With DFT-r2SCAN, we obtain for Y2Si2O7 (P21/m) (-1% (001) biaxial strain) an energy relative to the unstrained cell of 2.178 meV/atom and a mean in-plane stress, positive in tension of -2.461 GPa.

Calculations on Be2Hg3SSe4 (R3m) with BEEF-vdW yield a volume of 25 Å³/atom.